At the phonons alone in r2SCAN, at 300 K level, GaMg$_{3}$N (space group Pm-3m) (spin-orbit: if heavy) shows a phonon contribution to the electrical resistivity at 300 K at the r2SCAN level, with any spin-orbit coupling (SOC) correction included of 13.31 μΩ-cm and an electron λ$_{mfp}$ (300 K, r2SCAN, any SOC correction applied) of 12.8 nm. At the r2SCAN+rVV10 level, Cu2TiTe3 (space group C2221) shows a crystal density of 5.86 g/cc and a crystal binding energy relative to isolated atoms of 3.80 eV atom⁻¹. At the DFT (PBEsol) level, the (110) surface of Sc6SiN4 (space group I4/mmm) shows a surface energy γ of 1.2 J m-2. According to r2SCAN+U, Ba$_{2}$CuO$_{6}$W (space group I4/mmm) has a K$_{0}$ of 130 GPa.